DFT-r2SCAN run on Ti₂Nb₂W₃Si₄N₁₃ (space group P3m1) finished: net magnetization = 0.00 μ_B/atom
DFT-r2SCAN run on InNb₂O₆ (space group C2/m) finished: net magnetization = 0.00 μ_B/atom
DFT-r2SCAN run on V₂Al₂C (space group R3̄m) finished: net magnetization = 0.00 μ_B/atom
DFT-r2SCAN run on SrGa₆ (space group P4/mmm) finished: net magnetization = 0.00 μ_B/atom
DFT-r2SCAN run on Cd2ZnBr6 (space group P-31m) finished: net magnetization = 0.00 μ_B/atom
DFT-r2SCAN run on PbTeO4 (space group P21/c) finished: net magnetization = 0.00 μ_B/atom
DFT-r2SCAN run on δ-NbN finished: net magnetization = 0.00 μ_B/atom
DFT-r2SCAN run on AgBiP₂Se₆ (space group R3) finished: net magnetization = 0.00 μ_B/atom
r²SCAN+U run on Cu₂PtO₃ (space group Cccm) finished: net magnetization = 0.00 μ_B/atom
r²SCAN+rVV10 run on Na₂CdBr₄ (space group Pbam) finished: net magnetization = 0.00 μ_B/atom
DFT-r2SCAN run on Li₃Sc₂Al₁₅ (space group R3̄m) finished: net magnetization = 0.00 μ_B/atom
DFT-r2SCAN run on Na2Co2GeO6 (space group C2/m) finished: net magnetization = 0.00 μ_B/atom
DFT-PBEsol run on MgAl₂Zr₇N₁₁ (space group Cm) finished: net magnetization = 0.00 μ_B/atom
DFT-r2SCAN run on Zr₃Os₄Al (space group R3̄m) finished: net magnetization = 0.00 μ_B/atom
DFT-r2SCAN run on BAsO3 (space group P212121) finished: net magnetization = 0.00 μ_B/atom
r²SCAN+U run on Cu3VO4 (space group I-42m) finished: net magnetization = 0.00 μ_B/atom
r²SCAN+U run on Mg3MnO4 (space group Pm-3m) finished: net magnetization = 0.00 μ_B/atom
r²SCAN+U run on FeCrO3 (space group Pna21) finished: net magnetization = 0.00 μ_B/atom
DFT-r2SCAN run on Mg₂CdGa₂Sb₂Se₃ (space group Imm2) finished: net magnetization = 0.00 μ_B/atom
DFT-r2SCAN run on MnCo₂Pt (space group P6̄m2) finished: net magnetization = 1.90 μ_B/atom
DFT-r2SCAN run on CdBi2O (space group P2/m) finished: net magnetization = 0.00 μ_B/atom
r²SCAN+rVV10 run on W₄Mo₃Te₆S₈ (space group P6̄) finished: net magnetization = 0.00 μ_B/atom
DFT-r2SCAN run on RuGaAl (space group P4/mmm) finished: net magnetization = 0.00 μ_B/atom
r²SCAN+rVV10 run on KSrCu₂Sb₂ (space group P3̄m1) finished: net magnetization = 0.00 μ_B/atom